Calculated properties

With dielectric-dependent PBE0, we obtain for a-Hf0.9Dy0.1O1.95 on a 4H-SiC substrate (remark: a learned potential made the glass; 4f levels left out) a calculated insulator band gap of 6.018 eV.

Calculations on amorphous Al0.5Si0.5O0.39N0.91 on Si with dielectric-dependent PBE0 (remark: a learned potential made the glass; this method failed its lab check) yield a calculated insulator band gap of 4.909 eV.